Calculated properties

ilmenite-type magnesium metasilicate, uniaxial [1-100] strain of -4.5%; DD-RSH-CAM; calculated smallest direct gap: 10.43 eV [observed: unstrained MgSiO3 (enstatite, Pbca): band gap 8.8 eV (300 K, normal-incidence specular reflectance)]
NiCoSe3 (Cmc2_1, No. 36); r2SCAN; density of states within about 0.2 eV of the Fermi level: 0.667 states/eV per atom
FeRh4ZnPb2 (P4/mmm, No. 123); r2SCAN; density of states within about 0.2 eV of the Fermi level: 0.467 states/eV per atom; spin polarisation near the Fermi level: -48.17 %; largest spin moment on one atom: 3.417 μB; orbital moment of the most magnetic element: 0.073 μB
MgScTi4Co6 (I4/mmm, No. 139); PBEsol; density of states within about 0.4 eV of the Fermi level: 0.790 states/eV per atom; spin polarisation near the Fermi level: 13.42 %; largest spin moment on one atom: 0.602 μB
ZrSeTe (C2, No. 5); r2SCAN+D3(BJ); formation energy: -1.31 eV per atom
C8H6N2O2S4 (P-1, No. 2); rVV10; calculated smallest direct gap: 1.101 eV
IrNi3Cu2 (P-3m1, No. 164); PET-OMat-S (machine-learned potential); volume: 11.8 Å³ per atom
ScCr2Ge2 (I4/mmm), -1.5% biaxial strain in the (001) plane; HSE06; volume: 17.0 Å³ per atom
TaNb2Si6 (P1, No. 1); PET-MAD-S 1.6 (machine-learned potential); formation energy: -0.51 eV per atom
Ti2Fe2RhPdAl2 (P-4m2, No. 115); r2SCAN; density of states within about 0.2 eV of the Fermi level: 0.317 states/eV per atom; spin polarisation near the Fermi level: 91.29 %; largest spin moment on one atom: 1.173 μB
LaIn2 (Cmmm, No. 65), fixed CeIn2 cell; PBEsol (remark: doubtful); density of states within about 0.4 eV of the Fermi level: 0.632 states/eV per atom
Cd4Zn2S3Te3 (P3m1, No. 156); SOGGA; bulk modulus: 54 GPa
Hf3C2 (P-3m1, No. 164); PBEsol; volume: 14.6 Å³ per atom
UO2H2 (R-3m); r2SCAN; calculated band gap: 2.45 eV
Cu5Ge (C2/m); MACE-MPA-0 (machine-learned potential) (remark: without LO-TO splitting); highest zone-center phonon frequency: 218 cm⁻¹
HfPtSe2Te2 (C2/m); r2SCAN+rVV10 (remark: doubtful: it includes the strain energy of another functional's geometry); formation energy: -0.78 eV per atom
Cr4Al (I4/m, No. 87); r2SCAN; calculated band gap: 0.00 eV
Ca2Pt2Al (Immm, No. 71), uniaxial [001] strain of +1.5%, laterally clamped; r2SCAN; mean distance to the nearest neighbour: 2.740 Å; shortest distance from Al to its first shell of neighbours: 2.517 Å; longest distance from Al to its first shell of neighbours: 2.517 Å
GeSe2 (I-42d), +2.4% biaxial strain in the (001) plane; r2SCAN; mean electron effective mass: 0.72 electron masses
Sc3CuO (Cmcm), +2% uniaxial strain along [100]; PBEsol; volume: 15.8 Å³ per atom
AlB2N3 (C2/m, No. 12), external pressure of 0.5 GPa; vdW-DF; calculated band gap: 3.30 eV
Co2Cu4AgAl (Pmm2); PBEsol; calculated band gap: 0.00 eV
Zr3Ge4 (Cmcm, No. 63); r2SCAN; density of states within about 0.4 eV of the Fermi level: 0.394 states/eV per atom
VRu2Ga (P4/mmm); BLYP; density of states within about 0.4 eV of the Fermi level: 0.556 states/eV per atom